DFT results

| formula | space group | case | method | remark | result |
|---|---|---|---|---|---|
| K2FeC4O4 | Fddd | cobalt replacing iron, 1/4 substitution | r2SCAN+rVV10 | - | net spin moment of the cell 1 μB; largest spin moment on one atom 0.303 μB |
| MoRu2Si | P4/mmm | (110) surface plane, t_film = 6.0 Å | PBEsol | - | surface energy 2.72 J/m² |
| CsZnAs | P6_3/mmc | neutral interstitial fluorine atom, periodic cell with 24 atoms | BEEF-vdW | doubtful | calculated widest gap near the Fermi level 0.448 eV |
| Hf2FeSi2 | C2/m | aluminum replacing silicon (next to 1 Fe, 7 Hf and 1 Si), 1/12 substitution | PET-MAD-S 1.6 (machine-learned potential) | - | substitution energy 1.17 eV |